First-principles data

## Si on Ga's site with added H near the interface of Si3N4 on the polar faces of GaN, 0.8 Å inside GaN from interface 1, Si3N4/GaN on the (0001) Ga face
DFT (r2SCAN) results
remark: one site in one model; its depth differs with its charge; not checked against measurements
hydrogen binding energy relative to the interstitial 4.9 Å inside GaN, with the Fermi level at the valence band maximum of GaN (positive if bound): 1.08 eV
H trapping energy relative to the H interstitial 4.9 Å into GaN (positive = bound), EF at the gap center of GaN: 1.08 eV